* amorphous SiO2 with 4.1 OH per 100 Å² of surface, reaction [C5H9O2]* + Ru(tmm)(CO)3 → [C5H9O2]Ru(tmm)(CO)2* + CO (Ru(tmm)(CO)3 = tricarbonyl(trimethylenemethane)ruthenium) at a full inhibitor layer of pivalic acid (bound by tBuCOOH + OH* → C5H9O2* + H2O; 2.8 per nm²), less one molecule per cell,, 1.45 nm² surface unit cell, gas-phase pressure of 10 Pa: transition-state theory on r2SCAN+rVV10 (remark: not checked against measurements; an unconfirmed saddle; one patch of a glass that a learned potential made; the slab has a lower form; with estimated vibrations) Arrhenius activation energy for reaction from the adsorbed state (250 °C) 1.78 eV, log10 of the prefactor of the reaction from the adsorbed state in s⁻¹ at 250 °C 12.8, log10[k(250 °C)/s⁻¹] for the adsorbed precursor state reacting -4.4, log kb (base 10, backward reaction, s⁻¹) at 250 °C 10.7, base-10 logarithm of the reactive sticking coefficient, 250 °C -16.1
* amorphous Si3N4 surface with 4.3 NH2 nm⁻² and 4.3 NH nm⁻², reaction Mo(C6H6)2 → Mo(C6H6)* + C6H6, 1.16 nm² surface unit cell, gas-phase pressure of 10 Pa: transition-state theory on optB88-vdW//r2SCAN+rVV10 (remark: r2SCAN+rVV10 missed its lab check on sticking probabilities; a lower path may exist; its edge-sharing tetrahedra may be unusually reactive; one patch of a glass that a learned potential made; the saddle may be that of another motion; the slab has a lower form) Arrhenius activation energy for reaction from the adsorbed state (250 °C) 1.93 eV, log10[k(250 °C)/s⁻¹] for the adsorbed precursor state reacting -6.1, log kb (base 10, backward reaction, s⁻¹) at 250 °C 3.6